{"formula": "rhombohedral antimony telluride", "case": "N_Te center, 6c Wyckoff site, 3 Sb neighbors, mean distance 3.00 Å", "xc": "r²SCAN+rVV10", "distance from the N atom to its nearest neighbour, Sb (charge -1) [Å]": 2.13, "displacement of the N atom from the lattice site (charge -1) [Å]": 1.04}
{"formula": "indium antimonide-I", "case": "Nᵢ center", "xc": "r²SCAN+rVV10", "distance from the N atom to its nearest neighbour, Sb (charge +1) [Å]": 2.07, "distance from the N atom to its nearest neighbour, Sb (charge 0) [Å]": 2.04}